Relaxed structures from a DFT study of these cases:
- a 2-atom Sb cluster on bare RuAl(110)
- a single Sb adatom on bare RuAl(110)
- a 3-atom Sb cluster on bare RuAl(110)
- a 4-atom Sb cluster on bare RuAl(110)
- a 5-atom Sb cluster on bare RuAl(110)
- a 6-atom Sb cluster on bare RuAl(110)

They can include metastable forms and reference structures, such as a clean host or a free molecule. Learned potentials proposed many of the starting structures, and made any amorphous part.

A slab (Al32Ru32Sb), relaxed in PBEsol with the first 32 atoms held:
65
Lattice="11.9071 0 0 -5.9535 8.4196 0 0 0 24.8" pbc="T T F"
Al 1.488 0 2
Al 4.465 0 2
Al 7.442 0 2
Al 10.419 0 2
Ru 0 2.105 2
Ru 2.977 2.105 2
Ru 5.954 2.105 2
Ru 8.93 2.105 2
Al -1.488 4.21 2
Al 1.488 4.21 2
Al 4.465 4.21 2
Al 7.442 4.21 2
Ru -2.977 6.315 2
Ru 0 6.315 2
Ru 2.977 6.315 2
Ru 5.954 6.315 2
Ru 0 0 4.105
Ru 2.977 0 4.105
Ru 5.954 0 4.105
Ru 8.93 0 4.105
Al -1.488 2.105 4.105
Al 1.488 2.105 4.105
Al 4.465 2.105 4.105
Al 7.442 2.105 4.105
Ru -2.977 4.21 4.105
Ru 0 4.21 4.105
Ru 2.977 4.21 4.105
Ru 5.954 4.21 4.105
Al -4.465 6.315 4.105
Al -1.488 6.315 4.105
Al 1.488 6.315 4.105
Al 4.465 6.315 4.105
Al 1.507 0.001 6.155
Al 4.465 0 6.192
Al 7.424 0 6.155
Al 10.418 0 6.237
Ru 0.002 2.097 6.2
Ru 2.981 2.108 6.188
Ru 5.95 2.108 6.188
Ru 8.928 2.097 6.2
Al -1.488 4.211 6.175
Al 1.488 4.21 6.187
Al 4.466 4.209 6.175
Al 7.442 4.21 6.187
Ru -2.973 6.312 6.188
Ru -0.004 6.312 6.188
Ru 2.975 6.322 6.2
Ru 5.956 6.323 6.2
Ru 0.088 0.001 8.34
Ru 2.939 0 8.265
Ru 5.992 0 8.265
Ru 8.842 0 8.341
Al -1.489 2.106 8.271
Al 1.494 2.142 8.304
Al 4.465 2.062 8.307
Al 7.438 2.142 8.304
Ru -2.954 4.223 8.262
Ru -0.024 4.222 8.261
Ru 3.001 4.197 8.261
Ru 5.931 4.197 8.262
Al 1.483 6.276 8.304
Al 4.466 6.313 8.27
Al 7.446 6.278 8.304
Al -1.488 6.356 8.307
Sb 10.418 -0.001 10.342

A slab (Al32Ru32Sb, net moment 1.4 μB), relaxed in r2SCAN+rVV10 with the first 32 atoms held:
65
Lattice="11.9071 0 0 -5.9535 8.4196 0 0 0 24.8" pbc="T T F"
Al 1.488 0 2
Al 4.465 0 2
Al 7.442 0 2
Al 10.419 0 2
Ru 0 2.105 2
Ru 2.977 2.105 2
Ru 5.954 2.105 2
Ru 8.93 2.105 2
Al -1.488 4.21 2
Al 1.488 4.21 2
Al 4.465 4.21 2
Al 7.442 4.21 2
Ru -2.977 6.315 2
Ru 0 6.315 2
Ru 2.977 6.315 2
Ru 5.954 6.315 2
Ru 0 0 4.105
Ru 2.977 0 4.105
Ru 5.954 0 4.105
Ru 8.93 0 4.105
Al -1.488 2.105 4.105
Al 1.488 2.105 4.105
Al 4.465 2.105 4.105
Al 7.442 2.105 4.105
Ru -2.977 4.21 4.105
Ru 0 4.21 4.105
Ru 2.977 4.21 4.105
Ru 5.954 4.21 4.105
Al -4.465 6.315 4.105
Al -1.488 6.315 4.105
Al 1.488 6.315 4.105
Al 4.465 6.315 4.105
Al 1.509 0 6.159
Al 4.465 0 6.197
Al 7.422 0 6.158
Al 10.418 0 6.242
Ru 0.001 2.097 6.205
Ru 2.981 2.109 6.191
Ru 5.95 2.108 6.191
Ru 8.929 2.097 6.204
Al -1.488 4.211 6.182
Al 1.488 4.21 6.193
Al 4.466 4.209 6.182
Al 7.442 4.21 6.193
Ru -2.973 6.311 6.191
Ru -0.004 6.312 6.191
Ru 2.976 6.322 6.205
Ru 5.955 6.323 6.204
Ru 2.94 0 8.292
Ru 5.991 0 8.292
Al -1.489 2.105 8.257
Al 1.495 2.141 8.286
Al 4.465 2.062 8.289
Al 7.437 2.14 8.286
Ru -2.955 4.223 8.292
Ru -0.022 4.222 8.292
Ru 2.999 4.197 8.291
Ru 5.932 4.197 8.292
Al 1.482 6.278 8.286
Al 4.466 6.315 8.257
Al 7.447 6.279 8.286
Al -1.488 6.357 8.289
Ru 0.089 0 8.366
Ru 8.841 0 8.366
Sb 10.419 0 10.357

A slab (Al32Ru32Sb), relaxed in RPBE with the first 32 atoms held:
65
Lattice="11.9071 0 0 -5.9535 8.4196 0 0 0 24.8" pbc="T T F"
Al 1.488 0 2
Al 4.465 0 2
Al 7.442 0 2
Al 10.419 0 2
Ru 0 2.105 2
Ru 2.977 2.105 2
Ru 5.954 2.105 2
Ru 8.93 2.105 2
Al -1.488 4.21 2
Al 1.488 4.21 2
Al 4.465 4.21 2
Al 7.442 4.21 2
Ru -2.977 6.315 2
Ru 0 6.315 2
Ru 2.977 6.315 2
Ru 5.954 6.315 2
Ru 0 0 4.105
Ru 2.977 0 4.105
Ru 5.954 0 4.105
Ru 8.93 0 4.105
Al -1.488 2.105 4.105
Al 1.488 2.105 4.105
Al 4.465 2.105 4.105
Al 7.442 2.105 4.105
Ru -2.977 4.21 4.105
Ru 0 4.21 4.105
Ru 2.977 4.21 4.105
Ru 5.954 4.21 4.105
Al -4.465 6.315 4.105
Al -1.488 6.315 4.105
Al 1.488 6.315 4.105
Al 4.465 6.315 4.105
Al 1.506 0 6.214
Al 4.465 0 6.247
Al 7.425 0 6.214
Ru 2.98 2.109 6.238
Ru 5.95 2.108 6.238
Al -1.488 4.21 6.235
Al 1.488 4.21 6.245
Al 4.465 4.21 6.235
Al 7.442 4.21 6.245
Ru -2.973 6.311 6.238
Ru -0.003 6.311 6.238
Al 10.419 0 6.302
Ru 0.002 2.096 6.252
Ru 8.929 2.096 6.251
Ru 2.975 6.324 6.252
Ru 5.955 6.324 6.251
Ru 2.944 0 8.384
Ru 5.986 0 8.384
Al 1.496 2.14 8.401
Al 4.465 2.067 8.404
Al 7.435 2.14 8.401
Al 10.418 2.1 8.37
Ru -2.956 4.22 8.384
Ru -0.021 4.22 8.384
Ru 2.998 4.2 8.384
Ru 5.933 4.2 8.384
Al 1.481 6.279 8.401
Al 4.466 6.32 8.37
Al 7.448 6.28 8.401
Al -1.488 6.352 8.404
Ru 0.085 0 8.477
Ru 8.845 0 8.477
Sb 10.419 0 10.529

A slab (Al32Ru32Sb2), relaxed in PBEsol with the first 32 atoms held:
66
Lattice="11.9071 0 0 -5.9535 8.4196 0 0 0 24.8" pbc="T T F"
Al 1.488 0 2
Al 4.465 0 2
Al 7.442 0 2
Al 10.419 0 2
Ru 0 2.105 2
Ru 2.977 2.105 2
Ru 5.954 2.105 2
Ru 8.93 2.105 2
Al -1.488 4.21 2
Al 1.488 4.21 2
Al 4.465 4.21 2
Al 7.442 4.21 2
Ru -2.977 6.315 2
Ru 0 6.315 2
Ru 2.977 6.315 2
Ru 5.954 6.315 2
Ru 0 0 4.105
Ru 2.977 0 4.105
Ru 5.954 0 4.105
Ru 8.93 0 4.105
Al -1.488 2.105 4.105
Al 1.488 2.105 4.105
Al 4.465 2.105 4.105
Al 7.442 2.105 4.105
Ru -2.977 4.21 4.105
Ru 0 4.21 4.105
Ru 2.977 4.21 4.105
Ru 5.954 4.21 4.105
Al -4.465 6.315 4.105
Al -1.488 6.315 4.105
Al 1.488 6.315 4.105
Al 4.465 6.315 4.105
Al 1.489 0.005 6.181
Ru 0.001 2.105 6.189
Ru 2.975 2.105 6.189
Ru 5.935 2.105 6.193
Ru 8.949 2.105 6.193
Al -1.474 4.216 6.162
Al 1.488 4.205 6.182
Al 4.451 4.216 6.16
Al 7.442 4.215 6.236
Ru -2.984 6.31 6.197
Ru 0.007 6.319 6.198
Ru 2.97 6.319 6.197
Ru 5.961 6.311 6.197
Al -1.503 8.414 6.162
Al 1.489 8.414 6.236
Al 4.479 8.414 6.161
Al 7.442 2.105 8.161
Al -1.477 2.106 8.33
Al 1.489 2.106 8.309
Al 4.454 2.103 8.33
Ru -2.905 4.227 8.338
Ru -0.013 4.215 8.256
Ru 2.992 4.214 8.255
Ru 5.879 4.226 8.338
Al -4.466 6.319 8.31
Al -1.488 6.315 8.318
Al 1.49 6.309 8.31
Al 4.466 6.316 8.317
Ru -2.965 8.415 8.256
Ru -0.072 8.403 8.338
Ru 3.05 8.404 8.338
Ru 5.94 8.416 8.255
Sb 7.443 0.435 10.358
Sb 7.44 3.776 10.358

A slab (Al32Ru32Sb2, net moment 2.2 μB), relaxed in r2SCAN+rVV10 with the first 32 atoms held:
66
Lattice="11.9071 0 0 -5.9535 8.4196 0 0 0 24.8" pbc="T T F"
Al 1.488 0 2
Al 4.465 0 2
Al 7.442 0 2
Al 10.419 0 2
Ru 0 2.105 2
Ru 2.977 2.105 2
Ru 5.954 2.105 2
Ru 8.93 2.105 2
Al -1.488 4.21 2
Al 1.488 4.21 2
Al 4.465 4.21 2
Al 7.442 4.21 2
Ru -2.977 6.315 2
Ru 0 6.315 2
Ru 2.977 6.315 2
Ru 5.954 6.315 2
Ru 0 0 4.105
Ru 2.977 0 4.105
Ru 5.954 0 4.105
Ru 8.93 0 4.105
Al -1.488 2.105 4.105
Al 1.488 2.105 4.105
Al 4.465 2.105 4.105
Al 7.442 2.105 4.105
Ru -2.977 4.21 4.105
Ru 0 4.21 4.105
Ru 2.977 4.21 4.105
Ru 5.954 4.21 4.105
Al -4.465 6.315 4.105
Al -1.488 6.315 4.105
Al 1.488 6.315 4.105
Al 4.465 6.315 4.105
Al 1.489 0.004 6.187
Ru 0.003 2.105 6.19
Ru 2.973 2.105 6.19
Ru 5.939 2.105 6.204
Ru 8.945 2.105 6.204
Al -1.469 4.215 6.162
Al 1.488 4.206 6.187
Al 4.446 4.215 6.161
Al 7.442 4.214 6.24
Ru -2.984 6.308 6.201
Ru 0.008 6.322 6.201
Ru 2.969 6.322 6.201
Ru 5.961 6.308 6.201
Al -1.508 8.415 6.162
Al 1.489 8.416 6.24
Al 4.485 8.415 6.162
Al 7.442 2.105 8.175
Al -1.47 2.106 8.304
Al 1.489 2.106 8.294
Al 4.447 2.104 8.304
Ru -0.012 4.215 8.28
Ru 2.989 4.214 8.28
Al -4.466 6.319 8.296
Al -1.488 6.315 8.296
Al 1.489 6.31 8.296
Al 4.465 6.315 8.296
Ru -2.966 8.415 8.28
Ru 5.942 8.416 8.28
Ru -2.901 4.226 8.356
Ru 5.877 4.226 8.356
Ru -0.075 8.403 8.356
Ru 3.053 8.403 8.356
Sb 7.442 0.405 10.377
Sb 7.442 3.805 10.377

A slab (Al32Ru32Sb2), relaxed in RPBE with the first 32 atoms held:
66
Lattice="11.9071 0 0 -5.9535 8.4196 0 0 0 24.8" pbc="T T F"
Al 1.488 0 2
Al 4.465 0 2
Al 7.442 0 2
Al 10.419 0 2
Ru 0 2.105 2
Ru 2.977 2.105 2
Ru 5.954 2.105 2
Ru 8.93 2.105 2
Al -1.488 4.21 2
Al 1.488 4.21 2
Al 4.465 4.21 2
Al 7.442 4.21 2
Ru -2.977 6.315 2
Ru 0 6.315 2
Ru 2.977 6.315 2
Ru 5.954 6.315 2
Ru 0 0 4.105
Ru 2.977 0 4.105
Ru 5.954 0 4.105
Ru 8.93 0 4.105
Al -1.488 2.105 4.105
Al 1.488 2.105 4.105
Al 4.465 2.105 4.105
Al 7.442 2.105 4.105
Ru -2.977 4.21 4.105
Ru 0 4.21 4.105
Ru 2.977 4.21 4.105
Ru 5.954 4.21 4.105
Al -4.465 6.315 4.105
Al -1.488 6.315 4.105
Al 1.488 6.315 4.105
Al 4.465 6.315 4.105
Al 1.489 0.003 6.235
Ru 0.002 2.105 6.241
Ru 2.975 2.105 6.241
Al -1.474 4.215 6.218
Al 1.488 4.207 6.235
Al 4.451 4.215 6.217
Ru -2.983 6.307 6.249
Ru 0.006 6.323 6.249
Ru 2.971 6.323 6.249
Ru 5.96 6.307 6.249
Al -1.503 8.415 6.218
Al 4.479 8.415 6.218
Ru 5.939 2.105 6.252
Ru 8.945 2.105 6.252
Al 7.442 4.212 6.298
Al 1.489 8.417 6.298
Al 7.442 2.105 8.285
Al -1.471 2.106 8.43
Al 1.489 2.106 8.411
Al 4.447 2.104 8.429
Ru -0.009 4.216 8.371
Ru 2.986 4.215 8.37
Al -4.466 6.314 8.407
Al -1.488 6.315 8.416
Al 1.489 6.315 8.408
Al 4.466 6.315 8.416
Ru -2.969 8.414 8.371
Ru 5.945 8.415 8.37
Ru -2.905 4.223 8.467
Ru 5.881 4.223 8.467
Ru -0.071 8.407 8.467
Ru 3.049 8.407 8.467
Sb 7.442 0.412 10.545
Sb 7.442 3.798 10.545

A slab (Al32Ru32Sb3), relaxed in PBEsol with the first 32 atoms held:
67
Lattice="11.9071 0 0 -5.9535 8.4196 0 0 0 24.8" pbc="T T F"
Al 1.488 0 2
Al 4.465 0 2
Al 7.442 0 2
Al 10.419 0 2
Ru 0 2.105 2
Ru 2.977 2.105 2
Ru 5.954 2.105 2
Ru 8.93 2.105 2
Al -1.488 4.21 2
Al 1.488 4.21 2
Al 4.465 4.21 2
Al 7.442 4.21 2
Ru -2.977 6.315 2
Ru 0 6.315 2
Ru 2.977 6.315 2
Ru 5.954 6.315 2
Ru 0 0 4.105
Ru 2.977 0 4.105
Ru 5.954 0 4.105
Ru 8.93 0 4.105
Al -1.488 2.105 4.105
Al 1.488 2.105 4.105
Al 4.465 2.105 4.105
Al 7.442 2.105 4.105
Ru -2.977 4.21 4.105
Ru 0 4.21 4.105
Ru 2.977 4.21 4.105
Ru 5.954 4.21 4.105
Al -4.465 6.315 4.105
Al -1.488 6.315 4.105
Al 1.488 6.315 4.105
Al 4.465 6.315 4.105
Al -4.448 8.415 6.14
Al 4.451 0.009 6.165
Al 7.43 0.011 6.22
Al 10.432 0.006 6.232
Ru 0.011 2.105 6.205
Ru 2.968 2.115 6.192
Ru 5.953 2.111 6.195
Ru 8.927 2.089 6.2
Al -1.503 4.205 6.153
Al 1.49 4.211 6.238
Al 4.47 4.209 6.151
Al 7.45 4.211 6.191
Ru -2.975 6.312 6.19
Ru -0.019 6.314 6.193
Ru 2.991 6.329 6.197
Ru 5.959 6.318 6.201
Ru 5.9 4.181 8.247
Al 1.484 6.31 8.171
Ru -3.02 8.41 8.248
Ru 5.896 0.027 8.324
Al 1.495 2.146 8.312
Al 4.435 2.062 8.318
Al 7.44 2.142 8.306
Al 10.431 2.079 8.28
Ru -2.917 4.205 8.262
Ru -0.092 4.207 8.339
Ru 3.069 4.197 8.342
Al 7.45 6.239 8.322
Al 4.478 6.328 8.293
Al -1.497 6.357 8.34
Ru -5.833 8.409 8.324
Ru 8.916 0.019 8.425
Sb 10.59 0.016 10.423
Sb 1.489 4.634 10.363
Sb 1.301 7.887 10.458

A slab (Al32Ru32Sb3), relaxed in PBEsol with the first 32 atoms held:
67
Lattice="11.9071 0 0 -5.9535 8.4196 0 0 0 24.8" pbc="T T F"
Al 1.488 0 2
Al 4.465 0 2
Al 7.442 0 2
Al 10.419 0 2
Ru 0 2.105 2
Ru 2.977 2.105 2
Ru 5.954 2.105 2
Ru 8.93 2.105 2
Al -1.488 4.21 2
Al 1.488 4.21 2
Al 4.465 4.21 2
Al 7.442 4.21 2
Ru -2.977 6.315 2
Ru 0 6.315 2
Ru 2.977 6.315 2
Ru 5.954 6.315 2
Ru 0 0 4.105
Ru 2.977 0 4.105
Ru 5.954 0 4.105
Ru 8.93 0 4.105
Al -1.488 2.105 4.105
Al 1.488 2.105 4.105
Al 4.465 2.105 4.105
Al 7.442 2.105 4.105
Ru -2.977 4.21 4.105
Ru 0 4.21 4.105
Ru 2.977 4.21 4.105
Ru 5.954 4.21 4.105
Al -4.465 6.315 4.105
Al -1.488 6.315 4.105
Al 1.488 6.315 4.105
Al 4.465 6.315 4.105
Al 1.502 0 6.229
Al 4.455 0 6.177
Al 7.452 0 6.178
Al 10.405 0 6.229
Ru 0 2.087 6.191
Ru 2.982 2.109 6.195
Ru 5.954 2.096 6.184
Ru 8.925 2.109 6.194
Al -1.479 4.21 6.178
Al 1.48 4.21 6.179
Al 4.474 4.21 6.179
Al 7.433 4.21 6.178
Ru -2.972 6.311 6.195
Ru 0 6.324 6.184
Ru 2.972 6.311 6.195
Ru 5.954 6.333 6.191
Ru 5.953 0 8.231
Ru -2.977 4.21 8.247
Ru 2.977 4.21 8.248
Ru 3.018 0.001 8.342
Ru 8.89 0.001 8.342
Al -1.478 2.128 8.269
Al 1.477 2.13 8.269
Al 4.472 2.102 8.308
Al 7.436 2.101 8.308
Ru -0.001 4.229 8.261
Ru 5.955 4.191 8.261
Al -1.482 6.319 8.308
Al 1.481 6.318 8.308
Al 4.476 6.289 8.269
Al 7.432 6.291 8.269
Ru 0 -0.001 8.428
Sb 1.671 0.007 10.479
Sb 4.282 8.417 10.479
Sb 0 0.041 12.664

A slab (Al32Ru32Sb3, net moment 2.6 μB), relaxed in r2SCAN+rVV10 with the first 32 atoms held:
67
Lattice="11.9071 0 0 -5.9535 8.4196 0 0 0 24.8" pbc="T T F"
Al 1.488 0 2
Al 4.465 0 2
Al 7.442 0 2
Al 10.419 0 2
Ru 0 2.105 2
Ru 2.977 2.105 2
Ru 5.954 2.105 2
Ru 8.93 2.105 2
Al -1.488 4.21 2
Al 1.488 4.21 2
Al 4.465 4.21 2
Al 7.442 4.21 2
Ru -2.977 6.315 2
Ru 0 6.315 2
Ru 2.977 6.315 2
Ru 5.954 6.315 2
Ru 0 0 4.105
Ru 2.977 0 4.105
Ru 5.954 0 4.105
Ru 8.93 0 4.105
Al -1.488 2.105 4.105
Al 1.488 2.105 4.105
Al 4.465 2.105 4.105
Al 7.442 2.105 4.105
Ru -2.977 4.21 4.105
Ru 0 4.21 4.105
Ru 2.977 4.21 4.105
Ru 5.954 4.21 4.105
Al -4.465 6.315 4.105
Al -1.488 6.315 4.105
Al 1.488 6.315 4.105
Al 4.465 6.315 4.105
Al -4.445 8.414 6.138
Al 4.448 0.008 6.163
Al 7.429 0.011 6.224
Al 10.434 0.005 6.234
Ru 0.011 2.109 6.212
Ru 2.967 2.116 6.195
Ru 5.953 2.112 6.196
Ru 8.928 2.086 6.206
Al -1.508 4.207 6.157
Al 1.492 4.212 6.242
Al 4.473 4.209 6.155
Al 7.451 4.21 6.196
Ru -2.976 6.311 6.19
Ru -0.016 6.313 6.201
Ru 2.99 6.33 6.208
Ru 5.958 6.317 6.202
Al 1.483 6.309 8.178
Ru 5.888 0.024 8.341
Al 1.498 2.149 8.297
Al 4.435 2.063 8.293
Al 7.437 2.135 8.288
Al 10.43 2.073 8.266
Ru -2.922 4.201 8.288
Ru 5.905 4.182 8.27
Al 7.454 6.238 8.3
Al 4.483 6.334 8.279
Al -1.507 6.356 8.314
Ru -5.826 8.41 8.342
Ru -3.02 8.413 8.268
Ru -0.093 4.207 8.36
Ru 3.072 4.198 8.362
Ru 8.916 0.017 8.454
Sb 10.608 0.033 10.438
Sb 1.492 4.616 10.379
Sb 1.277 7.878 10.474

A slab (Al32Ru32Sb3), relaxed in RPBE with the first 32 atoms held:
67
Lattice="11.9071 0 0 -5.9535 8.4196 0 0 0 24.8" pbc="T T F"
Al 1.488 0 2
Al 4.465 0 2
Al 7.442 0 2
Al 10.419 0 2
Ru 0 2.105 2
Ru 2.977 2.105 2
Ru 5.954 2.105 2
Ru 8.93 2.105 2
Al -1.488 4.21 2
Al 1.488 4.21 2
Al 4.465 4.21 2
Al 7.442 4.21 2
Ru -2.977 6.315 2
Ru 0 6.315 2
Ru 2.977 6.315 2
Ru 5.954 6.315 2
Ru 0 0 4.105
Ru 2.977 0 4.105
Ru 5.954 0 4.105
Ru 8.93 0 4.105
Al -1.488 2.105 4.105
Al 1.488 2.105 4.105
Al 4.465 2.105 4.105
Al 7.442 2.105 4.105
Ru -2.977 4.21 4.105
Ru 0 4.21 4.105
Ru 2.977 4.21 4.105
Ru 5.954 4.21 4.105
Al -4.465 6.315 4.105
Al -1.488 6.315 4.105
Al 1.488 6.315 4.105
Al 4.465 6.315 4.105
Al 4.452 0.008 6.218
Ru 2.968 2.118 6.244
Ru 5.952 2.108 6.244
Al -1.504 4.205 6.211
Al 4.47 4.21 6.209
Al 7.45 4.208 6.244
Ru -2.975 6.311 6.241
Ru -0.016 6.313 6.25
Al -4.45 8.416 6.194
Al 7.431 0.008 6.285
Al 10.432 0.004 6.295
Ru 0.01 2.108 6.257
Ru 8.928 2.083 6.253
Al 1.491 4.214 6.3
Ru 2.989 6.331 6.256
Ru 5.958 6.319 6.252
Al 1.483 6.311 8.292
Ru 5.889 0.022 8.449
Al 4.437 2.069 8.413
Al 7.437 2.13 8.401
Al 10.431 2.073 8.377
Al 1.498 2.151 8.409
Ru -2.927 4.2 8.376
Ru 5.91 4.184 8.36
Al 7.452 6.243 8.421
Al 4.483 6.335 8.395
Al -1.504 6.351 8.44
Ru -5.832 8.413 8.45
Ru -3.017 8.413 8.358
Ru -0.09 4.207 8.467
Ru 3.067 4.204 8.469
Ru 8.919 0.015 8.577
Sb 1.489 4.62 10.545
Sb 10.619 0.032 10.607
Sb 1.27 7.892 10.644

A slab (Al32Ru32Sb3, net moment 0.4 μB), relaxed in r2SCAN+rVV10 with the first 32 atoms held:
67
Lattice="11.9071 0 0 -5.9535 8.4196 0 0 0 24.8" pbc="T T F"
Al 1.488 0 2
Al 4.465 0 2
Al 7.442 0 2
Al 10.419 0 2
Ru 0 2.105 2
Ru 2.977 2.105 2
Ru 5.954 2.105 2
Ru 8.93 2.105 2
Al -1.488 4.21 2
Al 1.488 4.21 2
Al 4.465 4.21 2
Al 7.442 4.21 2
Ru -2.977 6.315 2
Ru 0 6.315 2
Ru 2.977 6.315 2
Ru 5.954 6.315 2
Ru 0 0 4.105
Ru 2.977 0 4.105
Ru 5.954 0 4.105
Ru 8.93 0 4.105
Al -1.488 2.105 4.105
Al 1.488 2.105 4.105
Al 4.465 2.105 4.105
Al 7.442 2.105 4.105
Ru -2.977 4.21 4.105
Ru 0 4.21 4.105
Ru 2.977 4.21 4.105
Ru 5.954 4.21 4.105
Al -4.465 6.315 4.105
Al -1.488 6.315 4.105
Al 1.488 6.315 4.105
Al 4.465 6.315 4.105
Al 1.507 0 6.231
Al 4.456 0 6.176
Al 7.452 0 6.176
Al 10.4 0 6.231
Ru 0 2.085 6.196
Ru 2.983 2.111 6.199
Ru 5.954 2.096 6.188
Ru 8.924 2.111 6.199
Al -1.479 4.209 6.185
Al 1.479 4.209 6.186
Al 4.475 4.211 6.186
Al 7.433 4.211 6.186
Ru -2.97 6.309 6.2
Ru 0 6.324 6.188
Ru 2.97 6.309 6.2
Ru 5.954 6.334 6.196
Ru 5.954 0 8.256
Al -1.48 2.121 8.255
Al 1.48 2.122 8.255
Al 4.474 2.101 8.29
Al 7.433 2.101 8.29
Ru -2.977 4.21 8.275
Ru 0 4.226 8.289
Ru 2.977 4.21 8.276
Ru 5.954 4.194 8.289
Al -1.48 6.319 8.29
Al 1.48 6.319 8.29
Al 4.473 6.298 8.255
Al 7.434 6.298 8.255
Ru 0 -0.001 8.447
Ru 3.026 0.001 8.363
Ru 8.882 0.001 8.363
Sb 1.683 0.006 10.499
Sb 10.224 0.001 10.499
Sb 0 0.035 12.675

A slab (Al32Ru32Sb3), relaxed in RPBE with the first 32 atoms held:
67
Lattice="11.9071 0 0 -5.9535 8.4196 0 0 0 24.8" pbc="T T F"
Al 1.488 0 2
Al 4.465 0 2
Al 7.442 0 2
Al 10.419 0 2
Ru 0 2.105 2
Ru 2.977 2.105 2
Ru 5.954 2.105 2
Ru 8.93 2.105 2
Al -1.488 4.21 2
Al 1.488 4.21 2
Al 4.465 4.21 2
Al 7.442 4.21 2
Ru -2.977 6.315 2
Ru 0 6.315 2
Ru 2.977 6.315 2
Ru 5.954 6.315 2
Ru 0 0 4.105
Ru 2.977 0 4.105
Ru 5.954 0 4.105
Ru 8.93 0 4.105
Al -1.488 2.105 4.105
Al 1.488 2.105 4.105
Al 4.465 2.105 4.105
Al 7.442 2.105 4.105
Ru -2.977 4.21 4.105
Ru 0 4.21 4.105
Ru 2.977 4.21 4.105
Ru 5.954 4.21 4.105
Al -4.465 6.315 4.105
Al -1.488 6.315 4.105
Al 1.488 6.315 4.105
Al 4.465 6.315 4.105
Al 4.449 0.001 6.234
Al 7.458 0.001 6.234
Ru 0 2.082 6.243
Ru 2.981 2.11 6.244
Ru 5.954 2.095 6.234
Ru 8.926 2.11 6.244
Al -1.477 4.209 6.237
Al 1.477 4.209 6.237
Al 4.475 4.211 6.238
Al 7.432 4.211 6.238
Ru -2.972 6.311 6.246
Ru 0 6.327 6.233
Ru 2.972 6.311 6.246
Ru 5.954 6.335 6.242
Al 1.503 -0.001 6.301
Al 10.405 -0.001 6.301
Ru 5.954 0.001 8.338
Al -1.479 2.118 8.359
Al 1.48 2.118 8.359
Al 4.474 2.106 8.403
Al 7.433 2.107 8.403
Ru -2.974 4.212 8.365
Ru 0 4.225 8.381
Ru 2.974 4.212 8.364
Ru 5.954 4.199 8.382
Al -1.479 6.319 8.4
Al 1.48 6.319 8.4
Al 4.471 6.302 8.362
Al 7.436 6.303 8.362
Ru 3.02 0.007 8.479
Ru 8.887 0.007 8.48
Ru 5.954 8.412 8.591
Sb 1.701 0.041 10.685
Sb 10.206 0.038 10.685
Sb -0.001 0.385 12.882

A slab (Al32Ru32Sb4), relaxed in PBEsol with the first 32 atoms held:
68
Lattice="11.9071 0 0 -5.9535 8.4196 0 0 0 24.8" pbc="T T F"
Al 1.488 0 2
Al 4.465 0 2
Al 7.442 0 2
Al 10.419 0 2
Ru 0 2.105 2
Ru 2.977 2.105 2
Ru 5.954 2.105 2
Ru 8.93 2.105 2
Al -1.488 4.21 2
Al 1.488 4.21 2
Al 4.465 4.21 2
Al 7.442 4.21 2
Ru -2.977 6.315 2
Ru 0 6.315 2
Ru 2.977 6.315 2
Ru 5.954 6.315 2
Ru 0 0 4.105
Ru 2.977 0 4.105
Ru 5.954 0 4.105
Ru 8.93 0 4.105
Al -1.488 2.105 4.105
Al 1.488 2.105 4.105
Al 4.465 2.105 4.105
Al 7.442 2.105 4.105
Ru -2.977 4.21 4.105
Ru 0 4.21 4.105
Ru 2.977 4.21 4.105
Ru 5.954 4.21 4.105
Al -4.465 6.315 4.105
Al -1.488 6.315 4.105
Al 1.488 6.315 4.105
Al 4.465 6.315 4.105
Al 1.51 0.007 6.155
Al 4.444 0.007 6.155
Al 7.436 0.006 6.227
Al 10.425 0.007 6.227
Ru 0 2.105 6.196
Ru 2.977 2.127 6.2
Ru 5.954 2.105 6.196
Ru 8.93 2.083 6.2
Al -1.51 4.204 6.155
Al 1.482 4.204 6.227
Al 4.472 4.204 6.227
Al 7.463 4.204 6.155
Ru -2.977 6.315 6.197
Ru -0.021 6.315 6.193
Ru 2.977 6.315 6.183
Ru 5.974 6.315 6.193
Al 1.473 6.314 8.181
Al 4.48 6.315 8.181
Ru 0.09 0.024 8.313
Ru 2.977 0.013 8.254
Ru 5.863 0.022 8.312
Al 1.494 2.127 8.311
Al 4.461 2.128 8.311
Al 7.446 2.082 8.311
Al 10.414 2.083 8.312
Ru -0.09 4.186 8.312
Ru 6.044 4.188 8.312
Ru 8.93 4.197 8.254
Al -4.452 6.316 8.347
Al -1.502 6.314 8.347
Ru 8.93 0.01 8.433
Ru 2.977 4.199 8.433
Sb 1.3 4.71 10.453
Sb 4.653 4.709 10.452
Sb 1.301 7.921 10.452
Sb 4.653 7.92 10.452
